We ran r2SCAN with semicore states on an O atom (bonded to 1 In, 1 Ga and 1 Zn at 1.78 to 2.16 Å) in amorphous InGaZnO₄ with a low mass density of 4.75 g cm⁻³ (defect-free, melt-quenched sample 8) (remark: such values missed their lab check; a learned potential made the glass) and found that its ¹⁷O NMR quadrupolar coupling parameter C_Q is 4.73 MHz.